First-principles data

Within rev-vdW-DF2//r²SCAN+rVV10, NH2 adsorbed at a fluorinated α-Al2O3(1-102) surface carrying 8.2 singly coordinated and 8.2 bridging F atoms per nm² (intact molecule, surface coverage 0.82 nm^-2) (remark: not checked against measurements; the surface is metastable, as it has a lower form; a bond of the surface opens) is found to have an adsorption energy (negative if bound) of -1.94 eV.